Relaxed structures from a DFT study of interstitial H in amorphous In-Si oxide (In:Si = 14:1)

They can include metastable forms and reference structures, such as a clean host or a free molecule. Learned potentials proposed many of the starting structures, and made any amorphous part.

A periodic cell (HIn56O92Si4, charge +1), relaxed in r2SCAN:
153
Lattice="12.5708 0 0 0 12.5708 0 0 0 12.5708" pbc="T T T"
O 11.152 7.816 0.107
O 10.427 0.494 0.225
O 1.356 0.379 0.34
In 8.602 5.06 0.252
O 12.247 10.422 0.32
O 10.966 5.2 0.476
In 5.127 3.359 0.913
In 2.659 6.528 1.032
O 7.59 1.29 1.051
In 12.026 1.184 1.231
Si 10.948 6.663 1.222
O 6.478 7.267 1.332
O 4.14 10.458 1.268
In 3.119 12.312 1.295
O 3.321 2.238 1.546
O 1.613 4.805 1.484
O 4.53 5.407 1.55
O 9.368 6.762 1.675
O 2.093 8.423 1.697
In 6.74 12.091 1.671
In 8.303 8.632 1.817
O 8.471 4.288 2.132
O 12.063 6.889 2.318
In 11.786 10.333 2.3
Si 5.553 6.404 2.368
O 6.998 10.136 2.506
O 0.43 2.327 2.655
O 5.946 2.697 2.689
O 9.967 9.56 2.694
In 8.118 2.35 2.78
O 11.919 12.321 2.886
O 10.163 1.96 3.025
In 2.217 3.465 2.955
In 4.917 9.633 2.957
O 4.561 7.475 3.105
O 2.582 12.334 3.238
Si 1.891 8.672 3.275
O 5.418 11.985 3.336
O 6.343 5.627 3.559
In 8.563 5.649 3.703
O 0.499 9.425 3.66
O 8.182 0.147 3.876
In 11.501 3.298 3.881
O 8.204 7.748 3.911
O 3.062 9.565 3.958
In 0.883 0.603 4.143
O 1.843 7.212 4.065
In 12.469 6.345 4.204
O 3.625 4.449 4.274
O 0.74 4.438 4.444
O 10.571 5.137 4.439
In 10.346 0.219 4.451
In 4.065 0.548 4.5
In 5.63 3.752 4.471
In 7.099 10.996 4.602
O 2.426 2.024 4.704
In 9.907 8.998 4.687
O 7.77 3.233 4.839
In 3.625 6.463 4.83
O 5.579 9.535 5.009
O 10.957 10.801 5.063
O 11.916 1.721 5.209
O 11.392 7.683 5.397
O 5.365 1.834 5.496
In 7.533 1.247 5.713
In 6.92 7.83 5.663
O 8.275 9.672 5.781
In 0.211 9.99 5.776
O 8.206 5.969 5.932
O 0.995 11.951 5.851
In 1.953 3.591 6.015
In 3.714 9.877 5.971
O 4.997 7.101 6.213
O 9.535 1.042 6.272
O 3.754 12.021 6.33
O 6.765 12.007 6.381
In 10.306 6.107 6.476
O 1.961 9.009 6.549
O 5.725 4.3 6.626
O 2.842 5.46 6.638
In 7.88 4.066 6.894
In 11.064 2.182 7.127
O 0.229 3.601 7.277
O 9.986 4.113 7.348
H 2.265 5.923 7.268
In 1.965 0.359 7.426
O 2.869 2.356 7.545
In 5.108 2.383 7.555
O 9.645 7.833 7.643
O 7.288 2.073 7.711
O 6.926 8.317 7.737
O 12.07 6.08 7.776
O 12.23 9.67 7.804
In 5.334 11.743 7.842
In 4.774 5.756 7.883
In 8.488 9.879 7.896
O 12.479 0.933 8.132
O 4.181 9.98 8.132
O 9.73 11.518 8.207
Si 0.173 4.752 8.424
In 1.941 9.31 8.633
In 11.765 11.523 8.586
In 11.434 7.931 8.8
O 1.644 11.421 8.846
In 8.462 0.527 8.887
O 4.675 0.796 8.945
O 1.717 5.023 8.886
O 3.499 7.321 8.864
O 7.861 4.722 8.978
In 5.299 8.502 9.043
O 7.003 11.316 9.043
O 4.778 3.92 9.127
In 8.1 6.922 9.067
O 10.156 2.007 9.293
In 2.832 3.243 9.56
In 9.861 4.223 9.633
O 5.994 6.537 9.604
O 0.811 7.858 9.678
O 12.007 4.113 9.763
O 10.096 6.44 9.905
O 8.336 8.96 9.857
In 12.146 1.807 10.19
O 1.771 1.592 10.3
In 6.592 3.678 10.35
In 2.346 6.477 10.396
O 7.12 1.645 10.474
O 11.156 9.404 10.482
O 12.087 12.24 10.567
O 8.917 12.121 10.839
In 1.632 11.953 10.927
In 5.274 0.605 10.981
O 5.683 9.11 11.037
In 7.426 10.514 11.042
O 2.049 9.785 11.062
In 9.595 8.113 11.343
O 8.953 3.519 11.445
O 2.294 4.307 11.353
O 8.031 6.701 11.62
O 4.463 2.416 11.664
In 0.29 8.711 11.731
O 3.613 12 11.702
In 5.924 6.812 11.797
In 10.604 11.196 11.762
In 8.76 1.413 11.913
O 3.834 7.302 11.959
In 3.911 9.671 11.983
O 1.09 6.706 12.081
O 12.552 2.636 12.191
O 6.347 4.626 12.19
O 6.28 11.798 12.232
In 2.238 2.323 12.31
In 0.301 4.715 12.343
O 8.79 9.72 12.553

A periodic cell (HIn56O92Si4, charge +1), relaxed in HSE06:
153
Lattice="12.5708 0 0 0 12.5708 0 0 0 12.5708" pbc="T T T"
O 11.16 7.787 0.077
O 10.494 0.541 0.166
O 1.387 0.374 0.322
In 8.621 5.057 0.255
O 12.203 10.402 0.344
O 11.001 5.199 0.516
In 5.098 3.401 0.919
In 2.673 6.557 1.004
O 7.672 1.234 1.097
In 12.079 1.184 1.207
Si 10.951 6.674 1.227
O 4.115 10.376 1.25
O 6.467 7.29 1.335
In 3.083 12.185 1.271
O 3.286 2.391 1.536
O 1.586 4.896 1.517
O 4.531 5.451 1.527
O 9.367 6.775 1.655
O 2.083 8.395 1.742
In 6.752 12.082 1.69
In 8.304 8.638 1.825
O 8.495 4.299 2.134
O 12.023 6.953 2.347
In 11.773 10.339 2.329
Si 5.557 6.417 2.371
O 6.993 10.13 2.518
O 0.405 2.359 2.645
O 5.962 2.72 2.661
O 9.959 9.565 2.71
In 8.112 2.373 2.786
O 11.929 12.338 2.869
In 2.189 3.519 2.951
In 4.925 9.616 2.956
O 10.129 1.962 3.08
O 4.576 7.472 3.138
O 2.586 12.403 3.195
Si 1.892 8.671 3.31
O 5.398 11.97 3.317
O 6.356 5.609 3.531
In 8.569 5.662 3.697
O 0.507 9.448 3.675
O 8.173 0.111 3.911
In 11.484 3.299 3.887
O 8.205 7.744 3.923
O 3.067 9.586 3.953
In 0.88 0.644 4.119
O 1.837 7.238 4.139
O 3.643 4.464 4.247
In 12.459 6.351 4.199
In 10.336 0.232 4.447
O 0.733 4.453 4.446
O 10.565 5.128 4.433
In 4.062 0.549 4.49
In 5.629 3.739 4.462
In 7.089 10.979 4.617
O 2.42 2.044 4.692
In 9.905 9.003 4.696
In 3.626 6.448 4.843
O 7.744 3.2 4.851
O 5.575 9.523 5.013
O 10.96 10.811 5.041
O 11.916 1.734 5.208
O 11.35 7.655 5.388
O 5.35 1.829 5.488
In 7.534 1.223 5.723
In 6.924 7.819 5.672
O 8.277 9.666 5.794
In 0.215 10.054 5.771
O 1.008 11.993 5.818
O 8.207 5.948 5.93
In 1.936 3.577 6.01
In 3.718 9.909 5.96
O 5.021 7.05 6.208
O 9.542 1.042 6.263
O 3.755 12.03 6.325
O 6.729 12 6.376
In 10.288 6.1 6.476
O 1.956 9.081 6.543
O 5.737 4.267 6.636
O 2.865 5.404 6.648
In 7.879 4.045 6.893
In 11.055 2.174 7.127
O 0.218 3.601 7.259
O 9.975 4.1 7.348
H 2.294 5.825 7.31
In 1.953 0.366 7.409
O 2.859 2.34 7.546
In 5.107 2.362 7.551
O 7.287 2.047 7.712
O 9.648 7.831 7.656
O 6.932 8.301 7.742
O 12.038 6.076 7.782
O 12.221 9.711 7.797
In 4.802 5.726 7.881
In 8.478 9.866 7.911
In 5.334 11.729 7.856
O 12.466 0.923 8.131
O 4.196 9.96 8.114
O 9.702 11.516 8.225
Si 0.142 4.744 8.41
In 1.912 9.351 8.606
In 11.725 11.542 8.587
In 11.429 7.941 8.794
O 1.688 11.442 8.835
In 8.448 0.523 8.921
O 1.683 5.026 8.874
O 3.529 7.261 8.854
O 4.715 0.784 8.954
O 7.858 4.699 8.984
In 5.296 8.472 9.027
O 4.768 3.891 9.127
In 8.106 6.915 9.079
O 7.009 11.319 9.054
O 10.158 1.989 9.303
In 2.805 3.26 9.537
In 9.85 4.208 9.634
O 6.016 6.527 9.607
O 0.823 7.891 9.641
O 11.984 4.085 9.733
O 10.079 6.434 9.904
O 8.334 8.954 9.865
In 12.145 1.804 10.199
O 1.775 1.601 10.292
In 6.578 3.672 10.348
In 2.334 6.485 10.365
O 7.133 1.654 10.502
O 11.152 9.394 10.482
O 12.112 12.227 10.553
In 1.661 11.968 10.894
O 8.919 12.115 10.871
In 5.288 0.6 10.996
O 5.675 9.122 10.997
O 2.031 9.802 11.082
In 7.426 10.509 11.05
O 2.3 4.314 11.339
In 9.588 8.109 11.348
O 8.983 3.517 11.466
O 8.034 6.691 11.639
O 4.478 2.385 11.695
In 0.277 8.722 11.72
O 3.624 11.981 11.703
In 5.934 6.797 11.8
In 10.619 11.21 11.761
In 8.773 1.418 11.933
O 3.848 7.314 11.939
In 3.912 9.641 11.946
O 1.104 6.723 12.045
O 0.029 2.65 12.183
O 6.337 4.62 12.176
O 6.29 11.8 12.248
In 2.275 2.317 12.293
In 0.332 4.725 12.381
O 8.776 9.7 12.555

A periodic cell (HIn56O92Si4, charge -1), relaxed in r2SCAN:
153
Lattice="12.5708 0 0 0 12.5708 0 0 0 12.5708" pbc="T T T"
O 10.466 0.529 0.082
O 11.138 7.851 0.107
In 8.609 5.047 0.247
O 12.247 10.426 0.259
O 1.331 0.36 0.353
O 10.968 5.234 0.461
In 5.092 3.376 0.903
In 2.653 6.504 1.033
O 7.672 1.176 1.065
Si 10.953 6.689 1.214
O 6.45 7.33 1.327
O 4.294 10.537 1.251
In 3.109 12.336 1.272
In 11.845 1.276 1.351
O 1.588 4.795 1.506
O 4.552 5.445 1.486
O 3.319 2.218 1.556
O 2.189 8.461 1.637
In 6.63 12.043 1.555
O 9.372 6.781 1.67
In 8.309 8.653 1.79
O 8.503 4.277 2.124
In 11.789 10.306 2.228
O 12.086 6.947 2.285
Si 5.553 6.419 2.357
O 7.014 10.159 2.482
O 6.004 2.703 2.631
O 0.444 2.274 2.74
In 8.183 2.315 2.745
O 9.97 9.571 2.693
O 10.264 1.979 2.87
In 4.952 9.581 2.939
O 11.896 12.262 2.881
In 2.183 3.438 2.988
O 4.567 7.455 3.138
Si 1.934 8.684 3.215
O 2.652 12.316 3.233
O 5.508 12.065 3.339
O 6.387 5.628 3.503
O 0.543 9.444 3.577
In 8.589 5.668 3.678
O 8.194 7.774 3.885
O 3.091 9.577 3.917
O 8.328 0.195 3.971
O 1.863 7.209 3.966
In 0.926 0.486 4.137
In 11.481 3.223 4.065
O 3.702 4.456 4.065
In 12.5 6.344 4.163
In 5.667 3.764 4.428
O 10.594 5.336 4.385
In 4.108 0.578 4.493
O 0.727 4.413 4.479
In 10.395 0.094 4.561
In 7.135 11.043 4.558
In 9.91 8.96 4.678
O 2.422 1.997 4.766
O 7.8 3.24 4.813
In 3.563 6.395 4.88
O 5.614 9.574 4.971
O 10.979 10.715 5.143
O 11.941 1.407 5.217
O 11.513 7.769 5.395
O 5.385 1.878 5.48
H 10.374 3.216 5.523
In 6.9 7.83 5.638
In 7.58 1.304 5.728
In 0.237 9.823 5.749
O 8.276 9.686 5.751
O 1.077 11.786 5.846
O 8.22 5.997 5.901
In 3.744 9.872 5.941
In 2.001 3.612 6.077
O 4.96 7.182 6.2
O 3.801 12.023 6.297
O 6.766 12.066 6.313
O 9.5 0.904 6.544
In 10.351 6.12 6.453
O 2.033 8.925 6.504
O 5.747 4.347 6.602
O 2.91 5.371 6.579
In 7.875 4.128 6.914
In 11.077 2.237 7.074
O 0.242 3.604 7.303
In 1.999 0.327 7.375
In 5.111 2.424 7.534
O 9.95 4.255 7.491
O 2.882 2.311 7.588
O 9.683 7.833 7.614
O 7.286 2.13 7.712
O 6.96 8.276 7.717
In 4.576 5.768 7.81
O 12.103 6.092 7.794
O 12.343 9.601 7.818
In 5.39 11.755 7.801
In 8.548 9.813 7.861
O 12.518 0.944 8.085
O 4.254 9.995 8.08
O 9.865 11.351 8.25
Si 0.225 4.771 8.439
In 11.899 11.509 8.484
In 1.978 9.241 8.591
In 8.64 0.476 8.697
In 11.447 7.919 8.81
O 1.704 11.389 8.83
O 4.713 0.79 8.909
O 1.765 4.991 8.932
O 3.46 7.435 8.905
O 7.106 11.3 8.922
O 7.841 4.744 9.023
In 5.32 8.496 9.015
O 4.749 3.94 9.107
In 8.076 6.898 9.061
O 10.198 2.018 9.274
In 2.843 3.217 9.609
O 5.939 6.535 9.604
In 9.88 4.252 9.662
O 0.81 7.848 9.715
O 12.04 4.146 9.79
O 8.321 8.926 9.84
O 10.085 6.472 9.919
In 12.139 1.794 10.195
O 1.746 1.588 10.334
In 6.54 3.715 10.321
In 2.343 6.473 10.398
O 7.071 1.711 10.506
O 11.146 9.384 10.469
O 12.123 12.215 10.491
O 8.928 12.142 10.739
In 5.248 0.652 10.941
In 7.447 10.535 10.95
In 1.637 11.943 10.929
O 5.685 9.137 11.011
O 2.062 9.789 11.093
In 9.582 8.119 11.337
O 2.29 4.3 11.407
O 9.02 3.514 11.464
O 4.396 2.436 11.647
O 8.022 6.7 11.638
In 0.292 8.707 11.71
In 10.628 11.219 11.664
O 3.62 12.013 11.698
In 8.726 1.403 11.846
In 5.913 6.813 11.787
O 3.83 7.309 11.957
In 3.921 9.667 11.996
O 1.088 6.705 12.098
O 6.298 11.825 12.108
O 12.519 2.639 12.232
O 6.348 4.622 12.187
In 0.292 4.716 12.331
In 2.162 2.31 12.359
O 8.769 9.744 12.52

A periodic cell (HIn56O92Si4, charge -1), relaxed in HSE06:
153
Lattice="12.5708 0 0 0 12.5708 0 0 0 12.5708" pbc="T T T"
O 11.148 7.815 0.06
In 8.639 5.072 0.237
O 1.435 0.292 0.258
O 12.147 10.417 0.279
O 11.012 5.241 0.548
In 5.038 3.433 0.893
In 2.686 6.567 1.029
O 7.925 1.066 1.135
Si 10.946 6.724 1.227
O 4.274 10.396 1.202
In 3.052 12.074 1.202
O 6.443 7.346 1.348
In 11.719 1.41 1.402
O 4.553 5.49 1.484
O 3.267 2.484 1.575
O 1.528 4.989 1.646
O 9.357 6.813 1.637
In 6.703 12.063 1.585
O 2.158 8.471 1.666
In 8.302 8.663 1.808
O 8.411 4.353 2.105
O 12 7.089 2.342
In 11.743 10.322 2.253
Si 5.552 6.434 2.377
O 7.014 10.166 2.501
O 6.023 2.703 2.568
O 10.261 2.206 2.741
In 8.179 2.388 2.728
O 9.936 9.596 2.745
O 0.438 2.286 2.772
O 11.796 12.306 2.844
In 4.971 9.558 2.932
In 2.141 3.519 3.013
O 2.659 12.426 3.132
O 4.557 7.46 3.159
Si 1.93 8.711 3.236
O 5.518 12.069 3.315
O 6.368 5.631 3.524
O 0.549 9.502 3.572
In 8.582 5.681 3.685
O 8.193 7.763 3.906
O 3.098 9.629 3.891
O 8.384 0.167 4.029
O 1.851 7.264 4.033
In 0.903 0.515 4.068
In 11.464 3.228 4.113
O 3.707 4.473 4.087
In 12.495 6.345 4.139
In 5.659 3.745 4.401
O 10.58 5.334 4.389
In 4.095 0.594 4.451
O 0.705 4.428 4.516
In 7.133 11.028 4.569
In 9.91 8.92 4.705
In 10.389 12.564 4.69
O 2.389 1.992 4.797
O 7.786 3.205 4.793
In 3.551 6.396 4.905
O 5.613 9.558 4.965
O 11.883 1.359 5.183
O 10.991 10.655 5.197
O 11.511 7.74 5.398
O 5.37 1.878 5.451
H 10.386 3.199 5.574
In 7.582 1.295 5.734
In 6.898 7.812 5.651
In 0.271 9.807 5.739
O 1.121 11.762 5.72
O 8.28 9.677 5.765
O 8.223 5.966 5.903
In 3.744 9.936 5.915
In 1.994 3.602 6.107
O 4.984 7.126 6.21
O 3.819 12.052 6.267
O 6.752 12.068 6.296
In 10.347 6.086 6.461
O 2.069 8.945 6.489
O 9.494 0.881 6.606
O 5.746 4.311 6.611
O 2.912 5.351 6.599
In 7.861 4.111 6.923
In 11.106 2.187 7.118
In 1.975 0.312 7.279
O 0.229 3.576 7.312
In 5.092 2.404 7.521
O 9.925 4.221 7.503
O 2.877 2.285 7.603
O 9.698 7.817 7.611
O 7.271 2.121 7.702
O 6.984 8.24 7.723
In 4.582 5.73 7.809
O 12.064 6.047 7.822
O 12.369 9.58 7.804
In 5.415 11.755 7.806
In 8.566 9.775 7.873
O 12.539 0.849 7.974
O 4.328 9.984 8.017
O 9.884 11.299 8.282
In 11.917 11.49 8.428
Si 0.179 4.723 8.467
In 1.969 9.208 8.563
In 8.679 0.428 8.687
O 1.789 11.361 8.749
In 11.442 7.9 8.809
O 4.767 0.783 8.912
O 3.445 7.438 8.916
O 7.149 11.334 8.928
O 7.828 4.734 9.031
O 1.718 4.963 8.95
In 5.319 8.465 8.976
O 4.702 3.911 9.114
In 8.068 6.885 9.087
O 10.22 1.954 9.308
In 2.776 3.207 9.617
O 5.923 6.517 9.598
In 9.871 4.247 9.657
O 0.8 7.841 9.701
O 11.995 4.097 9.801
O 8.316 8.923 9.843
O 10.055 6.471 9.922
In 6.494 3.734 10.297
O 1.655 1.612 10.354
In 2.319 6.454 10.387
O 12.2 12.141 10.417
In 12.013 1.728 10.481
O 11.135 9.366 10.462
O 7.055 1.76 10.571
In 1.729 11.961 10.803
O 8.942 12.121 10.8
In 5.268 0.638 10.948
O 5.693 9.154 10.941
In 7.445 10.532 10.966
O 2.028 9.794 11.099
In 9.566 8.127 11.343
O 2.313 4.333 11.436
O 9.066 3.54 11.481
O 8.005 6.693 11.633
In 10.687 11.249 11.589
O 3.69 11.903 11.608
O 4.358 2.358 11.689
In 0.276 8.723 11.694
In 8.729 1.433 11.824
In 5.912 6.793 11.794
O 3.855 7.329 11.946
In 3.925 9.616 11.901
O 1.119 6.745 12.096
O 6.298 4.624 12.153
O 6.345 11.861 12.151
O 10.706 0.799 12.301
In 2.198 2.267 12.383
O 0.051 2.706 12.369
In 0.361 4.765 12.448
O 8.72 9.699 12.533

A periodic cell (HIn56O92Si4, charge +1), relaxed in r2SCAN:
153
Lattice="12.5708 0 0 0 12.5708 0 0 0 12.5708" pbc="T T T"
O 10.399 0.456 0.216
In 8.572 5.054 0.237
O 11.145 7.87 0.158
O 12.281 10.445 0.306
O 1.275 0.4 0.403
O 10.917 5.235 0.405
In 5.105 3.37 0.881
O 7.565 1.147 1
In 2.679 6.476 0.978
Si 10.928 6.667 1.213
In 11.903 1.222 1.316
O 6.453 7.283 1.291
O 4.186 10.596 1.289
In 3.054 12.42 1.369
O 1.623 4.753 1.469
O 4.55 5.411 1.517
In 6.565 12.005 1.541
O 3.324 2.177 1.551
O 9.34 6.753 1.652
O 2.158 8.373 1.695
In 8.297 8.633 1.798
O 8.524 4.229 2.102
O 12.045 6.807 2.318
In 11.803 10.336 2.287
Si 5.569 6.399 2.351
O 6.96 10.121 2.458
O 5.996 2.676 2.609
O 0.467 2.297 2.686
In 8.152 2.262 2.708
O 9.973 9.567 2.67
O 10.239 1.958 2.915
In 4.894 9.589 2.942
O 11.919 12.302 2.935
In 2.227 3.449 2.986
O 4.598 7.447 3.144
Si 1.911 8.631 3.266
O 5.455 12.026 3.344
O 2.573 12.308 3.318
O 6.401 5.6 3.498
O 0.511 9.389 3.633
In 8.593 5.61 3.678
O 8.265 0.174 3.911
In 11.527 3.301 3.879
O 8.226 7.732 3.88
O 3.058 9.551 3.959
O 3.72 4.427 4.118
O 1.867 7.193 4.079
In 0.886 0.609 4.196
In 12.506 6.326 4.21
In 5.689 3.717 4.402
O 10.596 5.127 4.445
In 10.371 0.183 4.504
In 4.076 0.538 4.532
O 0.775 4.425 4.452
In 7.107 11.024 4.544
In 9.923 8.978 4.657
O 2.432 2.026 4.787
O 7.833 3.205 4.785
In 3.631 6.382 4.876
O 5.589 9.559 4.986
O 10.978 10.759 5.101
O 11.874 1.708 5.201
O 11.434 7.691 5.387
O 5.397 1.825 5.474
In 6.939 7.834 5.616
In 7.568 1.25 5.704
O 8.286 9.686 5.723
In 0.234 9.943 5.777
O 8.252 5.973 5.91
O 0.959 11.941 5.911
In 3.733 9.838 5.968
In 2.042 3.668 6.078
O 5.031 7.147 6.223
O 9.554 1.027 6.344
O 3.756 11.986 6.338
O 6.771 12.015 6.339
In 10.349 6.122 6.476
O 5.82 4.248 6.555
O 2.997 5.407 6.629
O 1.989 9.002 6.624
In 7.934 4.06 6.853
In 11.088 2.222 7.128
O 0.254 3.626 7.254
O 10.018 4.128 7.342
In 1.988 0.408 7.421
In 5.137 2.361 7.532
O 2.907 2.347 7.601
O 9.703 7.853 7.633
O 7.316 2.07 7.71
O 6.994 8.321 7.694
In 4.798 5.634 7.772
O 12.103 6.098 7.809
O 12.282 9.704 7.845
In 8.544 9.86 7.841
In 5.362 11.72 7.81
H 2.864 7.162 7.934
O 12.496 0.993 8.134
O 4.174 9.968 8.166
O 9.762 11.496 8.196
Si 0.228 4.758 8.418
In 11.789 11.595 8.528
O 3.434 7.25 8.726
In 1.884 9.478 8.695
In 8.498 0.518 8.831
In 11.476 7.941 8.821
O 4.7 0.763 8.915
O 7.891 4.746 8.945
O 1.761 4.973 8.923
In 5.342 8.483 8.946
O 1.651 11.537 8.895
In 8.113 6.92 9.043
O 7.045 11.271 8.969
O 4.844 3.874 9.107
O 10.148 2.016 9.302
O 5.937 6.54 9.501
In 2.901 3.212 9.633
In 9.888 4.243 9.628
O 12.022 4.114 9.745
O 0.884 7.904 9.696
O 8.377 8.937 9.828
O 10.117 6.448 9.903
In 12.131 1.841 10.204
In 6.662 3.678 10.32
O 1.733 1.613 10.357
In 2.296 6.407 10.409
O 7.113 1.63 10.47
O 11.188 9.373 10.506
O 12.04 12.257 10.543
O 8.904 12.104 10.805
In 5.249 0.678 10.944
O 5.649 9.062 10.975
In 7.455 10.484 10.958
In 1.55 12.003 11
O 2.126 9.861 11.088
In 9.608 8.086 11.344
O 8.922 3.513 11.412
O 2.238 4.28 11.392
O 4.4 2.467 11.625
O 8.002 6.684 11.558
In 5.888 6.781 11.747
In 10.601 11.176 11.74
O 3.551 12.175 11.738
O 3.802 7.041 11.801
In 0.339 8.724 11.764
In 8.763 1.393 11.878
In 4.084 10.07 11.884
O 1.041 6.706 12.098
O 6.125 11.661 12.082
O 12.462 2.642 12.233
O 6.358 4.606 12.164
In 2.144 2.343 12.369
In 0.26 4.715 12.363
O 8.773 9.711 12.521

A periodic cell (HIn56O92Si4, charge +1), relaxed in HSE06:
153
Lattice="12.5708 0 0 0 12.5708 0 0 0 12.5708" pbc="T T T"
O 11.144 7.831 0.117
O 10.457 0.499 0.174
In 8.587 5.049 0.236
O 12.228 10.414 0.331
O 1.31 0.397 0.375
O 10.948 5.22 0.443
In 5.101 3.385 0.89
O 7.649 1.14 1.047
In 2.697 6.49 0.957
Si 10.931 6.668 1.212
In 11.961 1.214 1.289
O 6.455 7.29 1.292
O 4.121 10.555 1.285
In 3.066 12.408 1.358
O 3.309 2.203 1.536
O 1.645 4.786 1.47
O 4.566 5.432 1.494
O 9.345 6.763 1.643
In 6.634 12.028 1.589
O 2.158 8.337 1.734
In 8.3 8.637 1.81
O 8.541 4.249 2.107
O 12.03 6.849 2.326
In 11.798 10.337 2.319
Si 5.576 6.404 2.352
O 6.958 10.12 2.469
O 6.011 2.691 2.594
O 0.452 2.322 2.672
In 8.161 2.299 2.729
O 9.975 9.559 2.684
In 4.891 9.596 2.935
O 11.937 12.315 2.916
O 10.222 1.95 2.964
In 2.225 3.462 2.975
O 4.61 7.449 3.149
Si 1.915 8.622 3.295
O 5.441 12.015 3.33
O 2.581 12.357 3.3
O 6.411 5.589 3.483
O 0.522 9.4 3.649
In 8.601 5.633 3.67
O 8.247 0.133 3.924
In 11.523 3.3 3.883
O 8.225 7.734 3.894
O 3.065 9.555 3.964
O 3.744 4.437 4.07
O 1.861 7.206 4.138
In 0.891 0.641 4.178
In 12.494 6.331 4.202
In 5.69 3.705 4.399
O 0.771 4.438 4.439
O 10.592 5.115 4.435
In 10.368 0.207 4.472
In 4.076 0.534 4.536
In 7.093 11.005 4.566
In 9.92 8.989 4.669
O 2.433 2.052 4.767
O 7.809 3.171 4.796
In 3.636 6.361 4.867
O 5.58 9.547 4.986
O 10.987 10.773 5.066
O 11.894 1.722 5.2
O 11.388 7.661 5.373
O 5.387 1.818 5.473
In 6.939 7.828 5.625
In 7.572 1.222 5.713
O 8.286 9.679 5.742
In 0.239 10.005 5.773
O 8.253 5.953 5.908
O 0.979 11.976 5.882
In 3.731 9.863 5.964
In 2.018 3.66 6.069
O 5.053 7.094 6.201
O 9.571 1.037 6.294
O 3.757 11.992 6.341
O 6.742 12.004 6.344
In 10.329 6.117 6.475
O 5.83 4.22 6.565
O 3.023 5.359 6.612
O 1.978 9.062 6.621
In 7.933 4.04 6.851
In 11.079 2.21 7.122
O 0.243 3.627 7.245
O 10.006 4.114 7.342
In 1.97 0.407 7.415
In 5.139 2.346 7.528
O 2.896 2.328 7.59
O 9.696 7.855 7.646
O 7.322 2.043 7.707
O 6.987 8.308 7.701
In 4.811 5.617 7.758
O 12.069 6.095 7.812
O 12.262 9.742 7.838
In 5.356 11.712 7.827
H 2.88 7.16 7.937
In 8.521 9.852 7.865
O 12.475 0.974 8.133
O 4.195 9.947 8.141
O 9.718 11.506 8.206
Si 0.195 4.755 8.409
In 11.733 11.606 8.542
O 3.455 7.215 8.72
In 1.849 9.501 8.675
In 11.462 7.946 8.816
In 8.468 0.517 8.882
O 4.743 0.766 8.925
O 1.724 4.988 8.917
O 1.692 11.546 8.89
O 7.88 4.726 8.951
In 5.345 8.475 8.961
O 7.033 11.28 9
O 4.825 3.859 9.1
In 8.107 6.912 9.054
O 10.147 1.997 9.309
O 5.944 6.54 9.51
In 2.861 3.235 9.584
In 9.871 4.229 9.625
O 11.995 4.091 9.72
O 0.883 7.923 9.669
O 8.344 8.934 9.843
O 10.088 6.444 9.898
In 12.127 1.837 10.207
O 1.738 1.623 10.334
In 6.636 3.673 10.318
In 2.288 6.417 10.395
O 7.129 1.643 10.492
O 11.172 9.366 10.501
O 12.059 12.244 10.537
O 8.905 12.101 10.843
In 5.27 0.67 10.959
O 5.618 9.098 10.97
In 7.441 10.489 10.99
In 1.577 12.016 10.972
O 2.09 9.872 11.103
In 9.589 8.087 11.344
O 8.955 3.513 11.429
O 2.248 4.277 11.367
O 7.999 6.676 11.579
O 4.436 2.446 11.656
In 10.61 11.189 11.749
O 3.573 12.154 11.722
In 5.891 6.756 11.758
O 3.81 7.034 11.782
In 0.315 8.727 11.752
In 8.78 1.406 11.899
In 4.044 10.049 11.889
O 1.052 6.712 12.077
O 6.162 11.701 12.139
O 12.511 2.65 12.219
O 6.362 4.595 12.153
In 2.187 2.341 12.331
In 0.289 4.717 12.395
O 8.762 9.695 12.528
